Calculated properties

cesium rubidium rhenium oxide CsRb2ReO4 (No. 82); DFT (PBEsol); unit-cell edge length a: 6.487 Å; lattice parameter c: 8.205 Å; D_calc: 5.329 g/cc; avg. NN distance r_NN: 2.212 Å
In2AlGaP2As2 (Ima2); hybrid DFT (HSE06); formation energy: -0.4 eV atom⁻¹